Computed values

1. Ca<sub>3</sub>Ag<sub>2</sub>F<sub>8</sub>(100) surface in P2/m, t<sub>film</sub> = 6.7 Å: r2SCAN+SOC (remark: doubtful: it includes the strain energy of another functional's geometry) surface energy 0.3 J/m2
2. BaNbNiAs<sub>2</sub> in I-4m2, Bi-for-As substitution, site fraction 1/10: r2SCAN+SOC (remark: doubtful: it includes the strain energy of another functional's geometry) substitution energy 1.8 eV
3. ThCr2Si2-type SrCo<sub>2</sub>Si<sub>2</sub> in I4/mmm, neutral Co vacancy, 25 atoms/cell: optB86b-vdW density of states within about 0.4 eV of the Fermi level 0.522 states/eV per atom
4. tetragonal silver indium sulfide, Zr-for-Ag substitution, site fraction 1/10: r2SCAN lattice constant a 5.898 Å, lattice constant c 11.50 Å, mean distance from the doped site to its 4 nearest neighbours 2.533 Å, change in volume per atom 1.553 %
5. AuCu<sub>6</sub>In in P-6m2: AM05 density of states within about 0.4 eV of the Fermi level 0.267 states/eV per atom
6. CuB₂SnO₆ in P1̄, neutral O monovacancy (site 2 of 3), cell size N_atoms = 30: AK13 net spin moment of the cell 1 μB, largest spin moment on one atom 0.490 μB
7. W<sub>5</sub>Ag in Cmmm: SevenNet-l3i5 (machine-learned potential) energy of formation 0.4 eV/atom
8. Mg<sub>2</sub>Zn<sub>3</sub>S<sub>4</sub>O in C2: PBEsol volume 18 Å³/atom
9. CsBiSTe in R3m: r2SCAN0 theoretical widest gap near the Fermi level 2.795 eV, theoretical gap between filled and empty levels 2.795 eV
10. U<sub>4</sub>Pd<sub>3</sub>PtAu<sub>16</sub> in P-43m: PBEsol density 17.20 g/cm³, mean distance to the nearest neighbour 2.845 Å, lattice constant a 7.640 Å, mean distance from Pd to its 16 nearest neighbours 3.202 Å, mean distance from Pt to its 16 nearest neighbours 3.201 Å
11. CsHO(100) surface in Pnma, t<sub>film</sub> = 8.8 Å: HISS+SOC ionization energy 5.2 eV
12. La<sub>2</sub>AgIn<sub>3</sub>(11-20) surface in P3m1, t<sub>film</sub> = 7.3 Å: r2SCAN+SOC work function 3.6 eV